Simulation summary

r²SCAN ΔSCF on r²SCAN+rVV10 geometries gives a surface Hf atom (bonded to 6 O, and to O of the adsorbate; 4.0 Å below the adsorbate-free surface's top heavy atom) beside intact adsorbed acetylacetone (enol) on a-HfO₂ with F coverage of 6.7 nm⁻² (areal coverage of 0.84 per square nanometer) (remark: its lab check passed, but had no case like this; one small patch, and a learned potential made the glass; the surface is metastable, as it has a lower form; less sure for a transition metal in a compound) a ΔEB(Hf 4f7/2) relative to the substrate line of 0.04 eV, a Hf 4f7/2 core-level shift excluding final-state screening, relative to the same line of the substrate of 0.00 eV and a final-state relaxation term in BE(Hf 4f7/2) − BE(substrate Hf 4f7/2) of 0.04 eV.